LiHf(CO3)(PO4) [Pmn21] by hybrid DFT (HSE06) → calculated least direct gap 7.04 eV, calculated band gap with spin-orbit coupling 7.00 eV, calculated least direct gap with spin-orbit coupling 7.00 eV